Relaxed structures from a DFT study of Hf on Si's site near the interface of Hf0.5Zr0.5O2/SiO2 on Si(001)

They can include metastable forms and reference structures, such as a clean host or a free molecule. Learned potentials proposed many of the starting structures, and made any amorphous part.

A periodic cell (H4Hf18O130Si121Zr16, charge -1, net moment 1 μB), relaxed in r2SCAN:
289
Lattice="10.8885 0 0 0 10.8885 0 1.0861 -0.355 38.0228" pbc="T T T"
O 2.844 2.748 0.134
O 8.31 8.128 0.186
Si 4.028 3.868 0.295
Si 9.458 9.28 0.269
Si 1.591 1.742 0.426
Si 2.006 7.063 0.394
Si 4.102 9.401 0.429
Si 7.202 6.982 0.505
Si 7.509 1.809 0.585
Si 9.178 3.587 0.613
Si 0.238 8.161 1.548
Si 2.824 0.066 1.622
Si 8.483 0.031 1.726
Si 5.668 2.795 1.658
Si 3.027 5.476 1.733
Si 5.631 8.206 1.749
Si 8.308 5.398 1.803
Si 0.099 2.775 1.86
Si 4.264 1.396 2.984
Si 9.779 6.811 3.006
Si 1.522 9.549 3.005
Si 1.554 4.173 3.081
Si 4.337 6.822 3.141
Si 7.028 9.587 3.057
Si 9.777 1.311 3.207
Si 6.918 4.122 3.162
Si 5.62 0.045 4.388
Si 8.336 2.726 4.441
Si 2.921 2.754 4.381
Si 0.206 5.508 4.447
Si 2.902 8.209 4.389
Si 8.398 8.181 4.374
Si 0.252 -0.037 4.499
Si 5.64 5.484 4.538
Si 1.599 1.39 5.794
Si 6.966 1.387 5.787
Si 4.245 4.098 5.803
Si 9.717 4.112 5.779
Si 1.557 6.868 5.788
Si 7.05 6.854 5.81
Si 9.726 9.514 5.801
Si 4.271 9.564 5.768
Si 8.351 0.021 7.101
Si 5.618 2.747 7.144
Si 11.088 2.748 7.122
Si 2.903 5.491 7.122
Si 5.649 8.21 7.128
Si 2.938 0.037 7.164
Si 8.381 5.471 7.166
Si 11.082 8.18 7.168
Si 4.288 1.403 8.537
Si 9.702 1.382 8.467
Si 1.552 4.136 8.473
Si 6.983 4.102 8.498
Si 4.277 6.832 8.482
Si 9.728 6.833 8.544
Si 1.554 9.553 8.508
Si 7.012 9.575 8.486
Si 11.035 0.01 9.828
Si 8.337 2.724 9.836
Si 2.911 2.805 9.838
Si 5.626 5.471 9.844
Si 2.937 8.197 9.846
Si 5.677 0.038 9.854
Si 11.099 5.461 9.861
Si 8.351 8.225 9.862
Si 1.512 1.412 11.103
Si 9.695 4.096 11.163
Si 1.568 6.841 11.209
Si 6.966 6.861 11.186
Si 4.333 9.554 11.188
Si 7.018 1.366 11.267
Si 4.283 4.133 11.252
Si 9.683 9.581 11.274
Si 2.942 0.102 12.382
Si 10.998 2.673 12.482
Si 8.368 5.518 12.467
Si 5.651 2.74 12.592
Si 2.937 5.534 12.599
Si 5.655 8.203 12.614
Si 11.092 8.205 12.558
Si 8.308 -0.003 12.72
Si 1.5 4.064 13.723
Si 1.636 9.637 13.743
Si 7.035 4.174 13.848
Si 4.266 1.331 13.893
Si 9.708 6.845 13.899
Si 9.695 1.375 14.038
Si 4.223 6.951 14.037
Si 6.976 9.491 14.151
Si 2.613 2.517 15.032
Si 10.905 5.228 15.06
Si 5.892 5.75 15.145
Si 0.522 0.208 15.172
Si 8.612 3.11 15.223
Si 3.255 8.812 15.217
Si 5.071 10.428 15.218
Si 8.214 7.845 15.447
O 1.557 1.4 15.597
O 9.786 4.168 15.701
O 7.034 6.752 15.764
H 0.793 5.885 16.137
O 3.088 3.271 16.389
O 5.24 5.044 16.468
H 5.343 -0.015 16.617
O 7.817 2.64 16.593
O 11.191 10.291 16.593
O 2.482 8.692 16.699
O 8.905 8.092 16.936
Si 1.29 9.413 17.555
Si 2.606 3.394 17.917
O 1.08 3.984 17.984
Si 5.214 4.927 18.045
O 10.055 5.954 18.027
Si 7.83 2.942 18.173
Si 9.79 7.548 18.193
O 11.219 8.303 18.245
O 2.725 1.964 18.644
O 9.305 3.51 18.553
O 6.564 3.978 18.553
O 3.79 4.324 18.551
Si 10.58 4.542 18.644
O 1.987 10.317 18.709
O 7.434 1.633 19.005
O 5.559 6.149 19.015
Si 2.109 0.801 19.571
O 8.994 7.78 19.623
O 0.61 1.314 19.947
O 6.715 10.166 19.985
O 10.934 4.784 20.196
Si 7.546 0.651 20.288
O 9.147 0.387 20.477
Hf 6.4 5.075 20.557
O 2.964 0.61 20.926
Si 10.442 1.082 21.121
O 8.135 4.438 21.084
Si 9.251 8.061 21.212
Hf 6.075 8.843 21.295
O 5.183 3.884 21.501
O 6.503 6.783 21.513
O 10.495 8.972 21.482
O 7.073 1.297 21.68
O 3.398 5.729 21.738
Zr 9.959 4.537 21.846
O 10.174 2.461 22.001
O 4.233 8.229 21.974
O 9.399 6.659 22.079
O 7.953 8.705 22.05
O 1.634 7.65 22.178
O 2.73 3.144 22.302
Si 3.867 4.279 22.299
O 11.056 0.277 22.395
Si 3.104 7.157 22.428
O 5.471 10.275 22.601
Hf 3.146 1.03 22.864
Zr 0.734 9.191 23.126
O 11.436 4.901 23.262
O 2.61 9.947 23.315
Zr 7.652 6.655 23.352
Hf 6.605 0.868 23.566
O 4.904 1.937 23.617
O 6.515 5.012 23.805
O 1.62 1.764 23.899
Hf 10.466 1.518 24.032
O 8.447 1.958 24.04
O 3.865 4.537 23.953
O 8.935 4.894 23.975
O 3.403 7.161 24.103
O 5.943 7.602 24.122
Zr 4.503 9.178 24.154
Hf 1.868 3.797 24.311
O 11.55 7.807 24.715
Zr 10.479 6.026 24.85
O 10.643 10.582 24.804
O 8.785 7.466 24.856
O 6.284 10.15 24.924
Zr 7.576 3.621 25.046
Hf 5.092 5.91 25.024
O 3.742 0.327 25.107
O 10.994 3.089 25.34
O 6.61 1.677 25.579
O 1.429 5.459 25.628
Zr 4.574 2.21 25.792
O 2.728 3.001 26.042
O 5.648 4.028 25.955
Hf 2.214 7.306 26.084
O 3.756 8.761 26.079
O 6.759 6.255 26.358
O 3.842 6.034 26.58
O 8.641 9.735 26.609
O 9.796 5.982 26.714
Zr 6.831 10.625 26.814
O 1.468 0.766 26.927
Hf 8.327 7.58 26.856
O 1.297 9.098 26.937
Hf 10.552 10.411 26.852
O 8.031 3.729 26.966
Zr 3.049 10.465 26.956
O 9.947 1.445 27.116
Hf 0.942 2.705 27.256
O 4.757 0.85 27.407
O 6.529 8.774 27.63
Zr 6.523 4.907 27.935
O 1.968 6.888 28.137
O 9.984 7.915 28.13
O 7.308 1.114 28.253
O 10.399 3.907 28.296
O 2.237 3.766 28.438
Hf 8.891 2.485 28.459
O 4.92 3.627 28.46
Zr 3.389 5.454 28.574
O 8.029 6.169 28.632
Hf 9.957 5.846 28.857
O 5.246 6.377 28.939
O 10.631 10.323 28.948
O 2.79 9.704 28.959
Zr 0.852 8.497 29.07
Zr 5.626 1.861 29.266
O 0.927 1.85 29.434
O 7.305 3.451 29.474
Hf 5.792 8.309 29.468
O 5.434 10.455 29.734
O 3.744 1.487 29.96
O 11.1 6.908 30.216
Hf 2.366 2.939 30.307
O 9.268 1.87 30.36
O 2.967 5.067 30.48
O 7.399 8.194 30.465
Hf 3.63 10.347 30.598
Zr 10.896 0.475 30.678
O 9.545 4.677 30.825
O 4.427 8.453 30.977
O 0.92 9.349 30.993
O 5.836 2.52 31.33
Zr 7.921 3.242 31.491
O 1.986 0.858 31.69
O 1.045 3.683 31.725
Si 10.575 4.504 32.048
Si 7.722 8.403 32.032
O 3.483 3.332 32.194
O 7.083 4.952 32.161
Hf 11.176 7.855 32.243
O 2.404 7.204 32.349
O 9.184 7.844 32.295
O 9.886 0.108 32.399
O 7.474 9.952 32.399
Si 4.839 2.586 32.619
Zr 2.52 5.166 32.572
O 7.792 1.7 32.725
O 11.227 5.807 32.733
O 3.225 9.828 32.78
O 6.513 7.6 32.86
Si 8.406 0.245 33.029
O 4.298 1.093 32.995
Hf 4.07 7.947 33.043
Si 2.775 0.469 33.082
O 4.743 5.946 33.057
O 9.763 3.59 33.154
Si 6.39 5.947 33.195
O 5.45 3.319 33.942
O 11.204 8.724 34.023
O 1.945 0.775 34.399
O 2.446 5.217 34.533
O 8.244 0.066 34.649
O 7.203 5.835 34.602
Si 9.988 3.438 34.816
O 3.422 7.634 34.904
O 11.514 2.878 35.145
O 8.789 2.51 35.337
O 9.268 7.469 35.328
O 3.488 2.549 35.411
O 9.649 4.914 35.371
Si 1.963 1.953 35.529
Si 5.114 2.811 35.475
Si 2.452 6.479 35.549
Si 10.759 8.152 35.459
O 6.197 1.582 35.625
Si 8.499 6.063 35.571
Si 7.809 1.249 35.663
O 11.83 6.998 35.828
O 5.437 3.827 36.707
O 10.806 9.243 36.689
O 1.868 1.272 36.993
O 2.881 5.911 37.007
O 7.874 6.003 37.066
O 8.163 0.795 37.159
H 5.835 9.618 37.239
H 10.743 3.645 37.3
O 4.104 7.913 37.967

A periodic cell (H4Hf18O130Si121Zr16), relaxed in r2SCAN:
289
Lattice="10.8885 0 0 0 10.8885 0 1.0861 -0.355 38.0228" pbc="T T T"
O 2.845 2.753 0.144
O 8.309 8.137 0.194
Si 4.029 3.873 0.281
Si 9.459 9.287 0.254
Si 1.589 1.747 0.412
Si 2.005 7.065 0.375
Si 4.101 9.408 0.408
Si 7.201 6.986 0.489
Si 7.511 1.814 0.563
Si 9.181 3.596 0.593
Si 0.239 8.166 1.533
Si 2.825 0.071 1.607
Si 5.672 2.799 1.642
Si 8.485 0.039 1.711
Si 3.029 5.482 1.719
Si 5.63 8.213 1.732
Si 0.097 2.783 1.846
Si 8.311 5.403 1.788
Si 4.267 1.4 2.967
Si 9.781 6.816 2.989
Si 1.524 9.552 2.989
Si 7.028 9.594 3.037
Si 6.923 4.126 3.146
Si 1.554 4.179 3.064
Si 4.338 6.828 3.124
Si 9.777 1.319 3.192
Si 5.622 0.05 4.375
Si 8.338 2.732 4.435
Si 2.922 2.76 4.367
Si 0.207 5.513 4.434
Si 2.904 8.213 4.379
Si 8.397 8.188 4.359
Si 0.252 -0.03 4.485
Si 5.643 5.489 4.523
Si 1.599 1.396 5.78
Si 6.966 1.391 5.776
Si 4.245 4.105 5.789
Si 9.721 4.119 5.769
Si 1.557 6.872 5.777
Si 7.05 6.86 5.795
Si 9.725 9.522 5.786
Si 4.274 9.569 5.757
Si 8.351 0.026 7.099
Si 5.617 2.754 7.139
Si 11.091 2.753 7.119
Si 2.904 5.496 7.119
Si 5.651 8.215 7.125
Si 2.938 0.043 7.158
Si 8.381 5.478 7.161
Si 11.081 8.187 7.161
Si 4.288 1.408 8.531
Si 9.705 1.387 8.465
Si 1.554 4.141 8.472
Si 6.984 4.109 8.493
Si 4.279 6.837 8.479
Si 9.729 6.84 8.539
Si 1.553 9.559 8.502
Si 7.012 9.58 8.485
Si 11.037 0.014 9.835
Si 8.336 2.729 9.842
Si 2.913 2.809 9.846
Si 2.935 8.203 9.85
Si 5.677 0.046 9.858
Si 5.628 5.476 9.85
Si 11.099 5.467 9.865
Si 8.352 8.23 9.869
Si 1.513 1.417 11.111
Si 9.695 4.103 11.169
Si 1.568 6.847 11.214
Si 6.965 6.867 11.193
Si 4.33 9.563 11.191
Si 7.017 1.372 11.273
Si 4.285 4.138 11.258
Si 9.686 9.584 11.281
Si 2.941 0.108 12.402
Si 10.999 2.681 12.499
Si 8.367 5.524 12.486
Si 5.651 2.745 12.608
Si 2.937 5.54 12.612
Si 5.655 8.212 12.629
Si 11.094 8.208 12.573
Si 8.307 0.004 12.733
Si 1.503 4.072 13.739
Si 1.635 9.64 13.759
Si 4.27 1.335 13.912
Si 7.033 4.179 13.863
Si 9.711 6.85 13.915
Si 9.694 1.38 14.053
Si 4.225 6.956 14.05
Si 6.975 9.499 14.167
Si 2.615 2.523 15.053
Si 10.909 5.235 15.083
Si 0.52 0.21 15.193
Si 8.609 3.113 15.245
Si 5.889 5.753 15.167
Si 3.254 8.814 15.24
Si 5.074 10.434 15.245
Si 8.216 7.852 15.467
O 1.558 1.402 15.6
O 9.786 4.172 15.704
O 7.035 6.758 15.77
H 0.798 5.894 16.155
O 3.083 3.282 16.403
O 5.232 5.049 16.48
H 5.346 -0.008 16.642
O 7.809 2.647 16.603
O 11.191 10.291 16.605
O 2.48 8.696 16.712
O 8.909 8.1 16.945
Si 1.288 9.417 17.577
Si 2.599 3.402 17.936
O 1.073 3.992 17.985
O 10.049 5.958 18.027
Si 5.209 4.931 18.062
Si 7.823 2.949 18.191
Si 9.787 7.55 18.21
O 11.219 8.302 18.254
O 2.72 1.969 18.648
O 9.302 3.515 18.55
O 6.556 3.982 18.558
O 3.782 4.335 18.562
Si 10.575 4.549 18.657
O 1.99 10.325 18.717
O 7.427 1.636 19.011
O 5.559 6.158 19.019
Si 2.108 0.808 19.585
O 8.986 7.788 19.628
O 0.607 1.319 19.951
O 6.709 10.173 19.988
O 10.933 4.794 20.203
Si 7.541 0.656 20.296
O 9.143 0.394 20.475
Hf 6.4 5.092 20.571
O 2.964 0.616 20.934
Si 10.436 1.089 21.125
O 8.137 4.443 21.068
Si 9.249 8.073 21.219
Hf 6.072 8.859 21.309
O 5.182 3.89 21.499
O 6.505 6.802 21.517
O 10.498 8.979 21.475
O 7.071 1.302 21.688
O 3.401 5.739 21.73
Zr 9.953 4.543 21.855
O 10.169 2.469 22.002
O 4.231 8.239 21.973
O 9.394 6.669 22.08
O 7.955 8.723 22.059
O 1.633 7.657 22.176
O 2.731 3.15 22.301
Si 3.865 4.287 22.296
O 11.048 0.283 22.398
Si 3.103 7.165 22.425
O 5.452 10.296 22.608
Hf 3.151 1.037 22.874
Zr 0.733 9.197 23.126
O 11.437 4.908 23.261
O 2.607 9.954 23.322
Zr 7.655 6.672 23.36
Hf 6.599 0.879 23.577
O 4.901 1.953 23.636
O 6.518 5.026 23.792
O 1.618 1.769 23.898
O 3.861 4.552 23.947
Hf 10.465 1.523 24.035
O 8.444 1.968 24.042
O 8.937 4.903 23.971
O 3.403 7.17 24.101
O 5.942 7.616 24.122
Zr 4.5 9.185 24.157
Hf 1.87 3.803 24.308
O 11.553 7.81 24.714
O 10.642 10.585 24.803
Zr 10.482 6.03 24.852
O 8.792 7.474 24.86
O 6.285 10.156 24.924
Zr 7.579 3.632 25.042
Hf 5.091 5.917 25.015
O 3.742 0.336 25.114
O 10.996 3.096 25.339
O 6.612 1.68 25.59
O 1.433 5.462 25.628
Zr 4.584 2.22 25.817
O 5.65 4.035 25.937
O 2.734 3.002 26.035
Hf 2.216 7.309 26.08
O 3.755 8.767 26.08
O 6.765 6.253 26.349
O 3.846 6.038 26.576
O 8.642 9.735 26.61
O 9.797 5.981 26.714
Hf 10.553 10.414 26.85
Zr 6.837 10.623 26.815
O 1.468 0.769 26.923
Hf 8.328 7.581 26.858
O 1.297 9.1 26.935
O 8.031 3.73 26.963
Zr 3.045 10.465 26.957
O 9.948 1.448 27.111
Hf 0.941 2.708 27.252
O 4.751 0.845 27.411
O 6.528 8.77 27.626
Zr 6.524 4.907 27.927
O 1.971 6.889 28.135
O 9.984 7.913 28.131
O 7.309 1.11 28.254
O 10.4 3.906 28.296
O 4.928 3.598 28.421
O 2.242 3.763 28.433
Hf 8.891 2.486 28.456
Zr 3.384 5.454 28.564
O 8.026 6.168 28.628
Hf 9.955 5.845 28.857
O 5.245 6.366 28.935
O 10.63 10.323 28.945
O 2.79 9.705 28.956
Zr 0.852 8.498 29.067
Zr 5.63 1.856 29.269
O 0.927 1.849 29.43
O 7.303 3.451 29.471
Hf 5.792 8.301 29.463
O 5.435 10.448 29.729
O 3.748 1.485 29.964
O 11.102 6.906 30.215
Hf 2.366 2.935 30.304
O 9.268 1.872 30.357
O 2.977 5.06 30.474
O 7.398 8.189 30.46
Hf 3.632 10.345 30.594
Zr 10.896 0.475 30.674
O 9.542 4.68 30.821
O 4.427 8.448 30.971
O 0.92 9.35 30.989
O 5.835 2.522 31.328
Zr 7.921 3.243 31.486
O 1.986 0.859 31.688
O 1.044 3.688 31.717
Si 10.575 4.507 32.041
Si 7.721 8.404 32.027
O 3.478 3.329 32.196
O 7.085 4.953 32.158
Hf 11.174 7.854 32.233
O 2.404 7.204 32.343
O 9.182 7.847 32.296
O 9.885 0.108 32.395
O 7.471 9.954 32.391
Si 4.837 2.587 32.614
Zr 2.52 5.167 32.561
O 7.791 1.703 32.725
O 11.225 5.808 32.731
O 3.229 9.829 32.776
O 6.512 7.601 32.857
Si 8.404 0.245 33.02
O 4.3 1.095 32.999
Hf 4.071 7.947 33.034
Si 2.777 0.468 33.077
O 9.764 3.589 33.148
O 4.742 5.945 33.053
Si 6.389 5.948 33.188
O 5.45 3.322 33.937
O 11.211 8.722 34.017
O 1.947 0.774 34.396
O 2.441 5.214 34.526
O 8.242 0.064 34.642
O 7.202 5.836 34.598
Si 9.988 3.438 34.806
O 3.422 7.634 34.9
O 11.514 2.88 35.144
O 8.793 2.51 35.338
O 9.271 7.47 35.329
O 3.489 2.551 35.416
O 9.649 4.912 35.368
Si 10.764 8.151 35.448
Si 1.962 1.956 35.517
Si 5.114 2.813 35.464
Si 2.452 6.478 35.535
Si 7.808 1.25 35.649
O 6.198 1.586 35.626
Si 8.5 6.063 35.558
O 11.833 7.001 35.836
O 5.437 3.831 36.7
O 10.806 9.247 36.681
O 1.865 1.277 36.988
O 2.884 5.907 36.998
O 8.162 0.793 37.149
O 7.877 6.004 37.059
H 5.835 9.624 37.22
H 10.76 3.661 37.288
O 4.102 7.919 37.961

A periodic cell (H4Hf18O130Si121Zr16), relaxed in r2SCAN:
289
Lattice="10.8885 0 0 0 10.8885 0 1.0861 -0.355 38.0228" pbc="T T T"
O 2.871 2.745 0.16
O 8.336 8.13 0.205
Si 4.043 3.878 0.304
Si 9.474 9.291 0.26
Si 1.608 1.746 0.429
Si 2.021 7.063 0.383
Si 4.126 9.396 0.398
Si 7.221 6.987 0.504
Si 7.53 1.816 0.567
Si 9.207 3.593 0.594
Si 0.262 8.171 1.531
Si 2.854 0.062 1.596
Si 5.697 2.802 1.647
Si 8.506 0.041 1.711
Si 3.046 5.484 1.729
Si 5.653 8.215 1.736
Si 8.339 5.399 1.786
Si 0.121 2.785 1.855
Si 4.298 1.39 2.957
Si 9.812 6.811 2.981
Si 1.557 9.546 2.981
Si 7.057 9.59 3.034
Si 6.956 4.12 3.143
Si 1.582 4.174 3.067
Si 4.369 6.823 3.122
Si 9.808 1.311 3.187
Si 8.431 8.181 4.347
Si 5.654 0.044 4.365
Si 2.956 2.749 4.355
Si 8.373 2.724 4.422
Si 0.238 5.51 4.426
Si 2.937 8.207 4.369
Si 0.288 -0.038 4.473
Si 5.678 5.482 4.515
Si 4.311 9.558 5.74
Si 1.637 1.383 5.765
Si 7.007 1.381 5.756
Si 4.284 4.091 5.772
Si 9.759 4.107 5.751
Si 7.089 6.849 5.781
Si 1.596 6.862 5.76
Si 9.765 9.51 5.768
Si 2.979 0.029 7.136
Si 8.393 0.016 7.074
Si 0.243 2.741 7.096
Si 5.663 2.74 7.113
Si 2.946 5.485 7.095
Si 8.423 5.463 7.138
Si 0.235 8.175 7.138
Si 5.691 8.203 7.104
Si 9.751 1.371 8.438
Si 1.601 4.124 8.44
Si 4.345 1.385 8.498
Si 7.028 4.093 8.464
Si 4.324 6.821 8.456
Si 9.778 6.821 8.507
Si 1.601 9.539 8.475
Si 7.059 9.565 8.453
Si 5.723 0.017 9.831
Si 11.088 -0.007 9.797
Si 8.379 2.712 9.807
Si 2.98 2.796 9.794
Si 5.679 5.461 9.82
Si 11.153 5.452 9.831
Si 2.982 8.185 9.827
Si 8.4 8.21 9.825
Si 1.597 1.389 11.039
Si 9.742 4.091 11.12
Si 7.063 1.348 11.232
Si 4.34 4.119 11.22
Si 1.622 6.822 11.188
Si 7.017 6.858 11.154
Si 4.388 9.527 11.175
Si 9.739 9.551 11.231
Si 3.004 0.089 12.363
Si 11.088 2.661 12.391
Si 8.424 5.525 12.438
Si 11.142 8.181 12.537
Si 5.702 2.725 12.566
Si 3.005 5.519 12.58
Si 5.708 8.167 12.622
Si 8.355 -0.04 12.665
Si 1.558 4.045 13.666
Si 1.71 9.597 13.704
Si 7.092 4.171 13.793
Si 4.326 1.32 13.88
Si 9.81 1.327 13.891
Si 9.758 6.837 13.893
Si 4.294 6.889 14.066
Si 7.034 9.475 14.134
Si 2.643 2.493 14.994
Si 8.741 3.061 15.018
Si 10.977 5.209 15.019
Si 0.577 0.161 15.115
Si 5.958 5.671 15.205
Si 3.327 8.787 15.198
Si 5.135 10.416 15.203
O 1.597 1.361 15.54
Si 8.249 7.828 15.451
O 9.865 4.114 15.607
O 7.076 6.728 15.758
H 0.862 5.845 16.108
O 7.958 2.425 16.302
O 3.057 3.273 16.351
O 5.387 4.924 16.537
O 11.213 10.236 16.52
H 5.398 -0.035 16.604
O 2.555 8.711 16.672
O 8.914 8.098 16.936
Si 1.303 9.363 17.501
Si 7.942 2.571 17.885
Si 2.542 3.345 17.878
O 1.033 3.984 17.93
O 10.004 5.904 17.937
Si 5.343 4.489 18.069
O 11.283 8.183 18.118
Si 9.819 7.502 18.162
O 6.457 3.197 18.327
O 9.179 3.487 18.43
O 3.816 4.139 18.535
O 8.011 1.119 18.553
O 2.514 1.894 18.553
Si 10.494 4.489 18.563
O 1.897 10.261 18.704
O 5.982 5.394 19.207
Si 1.926 0.764 19.537
O 9.14 7.774 19.623
O 11.276 1.208 19.9
O 6.734 10.174 19.941
Si 7.572 0.658 20.055
O 10.783 4.682 20.125
Hf 6.597 3.966 20.536
O 6.878 1.925 20.802
O 8.953 0.418 20.909
O 2.787 0.662 20.887
Si 10.382 1.085 21.227
Si 9.37 8.063 21.221
Hf 6.17 8.728 21.209
O 6.441 6.753 21.463
O 10.526 9.094 21.5
O 8.068 4.619 21.577
O 5.079 3.874 21.655
O 3.321 5.785 21.714
Zr 10.055 4.573 21.922
O 4.264 8.3 21.969
O 8.028 8.61 21.991
O 10.173 2.501 22.063
O 9.581 6.678 22.101
O 1.682 7.804 22.113
O 2.588 3.252 22.326
Si 3.751 4.362 22.343
Si 3.115 7.222 22.393
O 11.185 0.382 22.456
O 5.848 10.121 22.611
Hf 2.964 1.146 22.812
Zr 7.579 6.474 23.042
Zr 0.785 9.271 23.138
O 4.831 1.68 23.232
O 11.46 5.003 23.296
O 2.701 10.063 23.416
Hf 6.506 0.845 23.671
O 6.474 4.958 23.883
O 1.551 1.89 24.027
O 8.316 1.905 23.978
O 3.804 4.59 23.99
O 8.971 4.78 24.011
Zr 4.595 9.11 24.043
Hf 10.427 1.602 24.118
O 3.377 7.195 24.065
O 5.948 7.558 24.102
Hf 1.836 3.886 24.427
O 11.508 7.882 24.666
O 10.601 -0.231 24.835
Zr 10.368 6.096 24.835
O 8.67 7.376 24.803
O 6.097 10.237 25.029
Zr 7.525 3.627 25.052
Hf 5.079 5.954 25.058
O 3.624 0.766 25.404
O 10.909 3.167 25.419
O 6.387 1.783 25.534
O 1.339 5.568 25.669
O 5.601 4.138 26.037
Hf 2.157 7.393 26.044
O 3.683 8.874 25.951
O 2.645 3.182 26.179
Zr 4.511 2.377 26.328
O 6.662 6.309 26.446
O 3.774 6.131 26.596
O 8.553 9.728 26.586
O 9.723 6.02 26.724
Hf 8.266 7.563 26.787
O 1.219 9.144 26.927
Hf 10.46 10.447 26.874
Zr 2.986 10.521 26.925
Zr 6.728 10.589 26.923
O 1.372 0.817 27.027
O 7.952 3.716 26.998
O 9.851 1.482 27.117
Hf 0.87 2.749 27.317
O 4.793 0.692 27.606
O 6.429 8.778 27.706
Zr 6.453 4.881 27.962
O 1.884 6.961 28.14
O 9.909 7.948 28.144
O 7.31 1.067 28.307
O 4.924 3.312 28.3
O 10.327 3.943 28.337
Hf 8.831 2.513 28.494
O 2.183 3.816 28.52
Zr 3.234 5.553 28.574
O 7.955 6.142 28.66
Hf 9.881 5.894 28.872
O 5.157 6.3 28.98
O 2.747 9.705 28.952
O 10.551 10.367 28.98
Zr 11.663 8.551 29.072
Zr 5.643 1.698 29.424
O 0.884 1.894 29.494
O 7.231 3.433 29.528
Hf 5.723 8.24 29.529
O 5.412 10.429 29.907
O 3.701 1.462 30.029
O 11.047 6.953 30.233
O 9.222 1.897 30.399
Hf 2.352 2.951 30.359
O 2.984 5.085 30.51
O 7.335 8.145 30.514
Hf 3.528 10.318 30.622
Zr 10.85 0.512 30.709
O 9.496 4.707 30.858
O 4.331 8.403 30.988
O 0.916 9.387 31.002
O 5.793 2.53 31.401
Zr 7.886 3.275 31.529
O 1.946 0.877 31.744
O 1.015 3.727 31.74
Si 10.539 4.535 32.066
Si 7.681 8.418 32.066
O 7.044 4.987 32.186
Hf 11.144 7.883 32.244
O 3.438 3.346 32.251
O 9.15 7.88 32.331
O 9.855 0.122 32.431
O 2.359 7.23 32.391
O 7.438 9.978 32.394
Zr 2.482 5.196 32.582
Si 4.795 2.606 32.682
O 7.766 1.724 32.76
O 11.184 5.839 32.752
O 3.205 9.846 32.808
O 6.473 7.633 32.918
Si 8.369 0.26 33.043
Si 2.75 0.484 33.124
O 4.263 1.123 33.09
O 4.709 5.966 33.093
Hf 4.036 7.964 33.076
O 9.742 3.605 33.175
Si 6.353 5.972 33.229
O 5.427 3.355 33.985
O 11.195 8.735 34.036
O 1.92 0.775 34.446
O 2.406 5.221 34.548
O 7.181 5.847 34.628
O 8.198 0.067 34.662
Si 9.969 3.446 34.83
O 3.389 7.644 34.938
O 11.494 2.888 35.17
O 9.252 7.482 35.346
O 8.776 2.514 35.36
O 9.631 4.92 35.393
O 3.467 2.574 35.456
Si 5.094 2.832 35.504
Si 10.746 8.161 35.463
Si 1.944 1.969 35.551
Si 8.486 6.073 35.578
Si 2.421 6.48 35.56
Si 7.785 1.258 35.671
O 6.177 1.603 35.665
O 11.806 7.006 35.865
O 5.433 3.856 36.728
O 10.799 9.264 36.688
O 1.858 1.287 37.021
O 2.865 5.901 37.015
O 7.87 6.012 37.081
O 8.157 0.79 37.163
H 5.86 9.605 37.207
H 10.791 3.663 37.294
O 4.132 7.9 37.958
